First-principles data

LDA predicts that a sheet of W2SnTe2S2Se2 (remark: doubtful: it includes the strain energy of another functional's geometry) has an alloy formation energy referenced to the corresponding W2SnS4Se2 and W2SnTe4Se2 sheets of -16.71 meV per atom.

MACE-MPA-0 (machine-learned potential) gives a sheet of W2SnTeS3Se2 an alloy formation energy referenced to the corresponding W2SnS4Se2 and W2SnTe4Se2 sheets of -8.131 meV per atom.